Computed values

## epsilon1-Cu₃Ge in Pmmn, No. 59, biaxially strained by +1% in the (001) plane
BEEF-vdW results
N(E) within ~0.2 eV of EF: 0.266 states/eV per atom

## rhombohedral Ti₂ScN in R3̄m, No. 166
MACE-MPA-0 (machine-learned potential) results
minimum optical phonon frequency ω_min at the Γ point (imaginary modes negative): 66.13 cm⁻¹